Calculated properties

Formula & System & Functional & Remark & Harm. freq. [1/cm] \\
\hline
otherwise H-covered Si(110) & band of the bend of SiH bonded to three Si (the higher in wavenumber of 2 such; one mode per cell) at the reacting site after the step Si2H5* → SiH* + SiH4(g) (at two bonded surface atoms (Si-Si2H5 and Si-H)), 1.3 nm² cell & DFT-PBEsol & the product may have lower forms & 603 \\
α-cristobalite SiO2(101) with 4.9 single silanols per nm² & gain peak (mostly the antisymmetric C-H stretch of CH3 bonded to O) in the infrared difference spectrum (after less before, reacting groups only, field normal to the surface, 20 cm-1 line width) of the step O-H* + Hf(OMe)4 → O-Hf(OMe)3* + MeOH, 1.6 nm² cell & r2SCAN+rVV10 & such values missed their lab check in r2SCAN+rVV10; the product may have lower forms & 3060 \\